{"compound": "bare cubic TaN(100), distorted versus amorphous SiO2 with 4.1 OH per nm²", "system": "initial uptake of tetraisopropoxohafnium with no inhibitor, precursor at 10 Pa", "method": "transition-state theory on optB88-vdW//r2SCAN+rVV10 (no better than guessing on published processes)", "remark": "r2SCAN+rVV10 missed its lab check on sticking probabilities; first steps on ideal surfaces, not a film's selectivity; one patch of a glass that a learned potential made; the slab has a lower form; this approach missed its lab check on selectivity; uptake on TaN(100) may be too high", "log10(rate on TaN(100) / rate on SiO2) at 150 °C": 0.0, "log10(rate on TaN(100) / rate on SiO2) at 250 °C": 0.0, "log10(rate on TaN(100) / rate on SiO2) at 350 °C": 0.0}